When TbZn(110) (Pm$\bar{3}$m) on Nb$_3$Pt(110) (Pm$\bar{3}$n) is calculated with r²SCAN+rVV10, the separation work is 3.68 J m-2, the shortest interatomic distance across the interface is 2.50 Å and the contact potential difference Φ(film) − Φ(substrate) is -1.21 eV. We ran r²SCAN with HSE06 band edges on crystalline Zr3HfC4 on amorphous ZrO2 with 7 O/nm² between them (remark: a learned potential made the glass; doubtful) and found that its p-type barrier height is 4.245 eV. When a film of Si$_3$Ge(112) (P$\bar{4}$m2) [diamond structure (110)] on CuInS$_2$(110) (I$\bar{4}$2d) is calculated with HSE06 (remark: not checked against measurements), the valence band offset (film relative to the substrate) is 0.68 eV and the conduction band offset (film relative to the substrate) is 0.32 eV. When La$_2$O$_2$Se(01$\bar{1}$1) (P$\bar{3}$m1) on SrHCl(001) (P4/nmm) is calculated with r²SCAN+rVV10, the separation work is 0.59 J m-2, the shortest interatomic distance across the interface is 2.91 Å and the interface dipole (ID) is -0.64 eV. When TiAl(101) on BiOCl(001) (matlockite structure) is calculated with r²SCAN+rVV10 with HSE06 band edges, the n-type barrier height is -0.21 eV. When the CuZn(110)/Ta$_2$C(01$\bar{1}$1) (anti-CdI2 type) interface is calculated with r²SCAN+rVV10, the ideal work of separation (W$_{sep}$) is 3.07 J m-2, the W$_{ad}$ (capped at 2γ_metal) is 3.07 J m-2, the contact angle is 26 ° and the interfacial separation is 2.13 Å. When TaSi$_2$(10$\bar{1}$0) (P6$_4$22) on CuBr(110) (F$\bar{4}$3m) is calculated with r²SCAN+rVV10 (remark: this method failed a lab check: work of separation), the separation work is 1.86 J m-2. When a-SiO$_2$/largely crystalline HfO$_2$ with a layer of (Ti,Tc)O$_x$, Ti:Tc = 75:25 is calculated with r2SCAN (remark: a learned potential made the glass), the ΔV$_T$ is -0.349 V, the Δt (thickness added to the stack) is 3.340 Å and the energy per cation relative to the crystalline oxide is 0.128 eV.